Calculated properties

crystal, case, method, remark, result
gas-phase dissociative electron attachment e⁻ + CuCl(CNMe) → CuCl⁻ + CNMe, CNMe: methyl isocyanide, ωB97M-V//ωB97X-D3(BJ), not checked against measurements, 0 K thermochemical limit for the reaction 0.85 eV
single gas-phase pair of neutral Sb and Ta atoms, lowest electronic state identified, scalar-relativistic r2SCAN, -, HOMO eigenvalue at an interatomic distance of 0.4 Å -4.71 eV; HOMO eigenvalue at an interatomic distance of 0.45 Å -4.56 eV; HOMO eigenvalue at an interatomic distance of 0.5 Å -4.61 eV; HOMO eigenvalue at an interatomic distance of 0.6 Å -5.69 eV; HOMO eigenvalue at an interatomic distance of 0.7 Å -5.42 eV; HOMO eigenvalue at an interatomic distance of 0.8 Å -5.33 eV